Calculated properties

1. Ca2Rh (space group Fm-3m), (111) surface plane, thickness t = 15.7 Å: MS0 density of states within about 0.2 eV of the Fermi level 0.799 states/eV per atom
2. Pt5Ni4 (space group C2/m): PBEsol density of states within about 0.2 eV of the Fermi level 1.599 states/eV per atom, spin polarisation near the Fermi level -41.15 %, largest spin moment on one atom 0.706 μB
3. Nb3WMo2, slab cut parallel to the (010) plane, t_film ≈ 8 Å, surface ∥ parent {100}_tet: HISS density of states within about 0.2 eV of the Fermi level 0.770 states/eV per atom
4. Cr4N (space group Fdd2), (010) surface plane, thickness t = 4.6 Å: LDA (remark: doubtful) density of states within about 0.2 eV of the Fermi level 0.766 states/eV per atom, spin polarisation near the Fermi level 5.99 %, largest spin moment on one atom 1.190 μB
5. AuHf (space group P4/nmm): PBEsol density of states within about 0.2 eV of the Fermi level 0.496 states/eV per atom, mean Fermi velocity 5.004 10⁵ m/s
6. Ti2Sn (space group P63/mmc): r2SCAN-L (remark: doubtful) density of states within about 0.2 eV of the Fermi level 0.522 states/eV per atom
7. Mn2Zn5, (001) film, about 10 Å thick ({11-23} on the underlying hexagonal axes), with Cr for the outermost Mn: HSE06 density of states within about 0.2 eV of the Fermi level 0.311 states/eV per atom, spin polarisation near the Fermi level -8.94 %, largest spin moment on one atom 4.134 μB
8. Hf2PtGa2 (space group C2/m): r2SCAN density of states within about 0.2 eV of the Fermi level 0.636 states/eV per atom
9. CrRh2 (space group P63/mmc): HSE06 density of states within about 0.2 eV of the Fermi level 0.566 states/eV per atom
10. La2Pd6Sn (space group P-3m1), (10-11) surface plane, thickness t = 15.4 Å: HSE06 density of states within about 0.2 eV of the Fermi level 0.441 states/eV per atom
11. Ti4NiBi2 (space group I4/mcm), (101) surface, 10.8 Å film: PBEsol density of states within about 0.2 eV of the Fermi level 1.102 states/eV per atom, spin polarisation near the Fermi level -0.20 %, largest spin moment on one atom 0.494 μB
12. Zr8Sn (space group I4/mmm): HISS density of states within about 0.2 eV of the Fermi level 0.817 states/eV per atom